When Fe at the Al position in aluminium nitride (AlN) (charge +1, spin 2, about C3v symmetry, nucleus: Al with 4 N at 1.87 to 1.95 Å, 3.12 Å from the atom with the most spin, mean of 3 alike) is calculated with DD-PBE0 on HSE06 geometries, the e²qQ/h of ²⁷Al is 6.65 MHz and the integrated spin magnetization in the atom's Voronoi volume is 0.008 electrons.